Computed values

Calculations on HfRhP (Pnma) (+3% biaxial strain in the (001) plane, other dimensions held) with DFT (PBEsol) (remark: doubtful) yield a mean density of states in a window of roughly ±0.4 eV centred on E_F of 0.250 states/eV per atom.

With SCAN, we obtain for intermetallic Ti₅RuFe₄ (P4/mmm) (+2.4% strain along the [110] axis, no transverse cell relaxation) a calculated energy gap of 0.00 eV.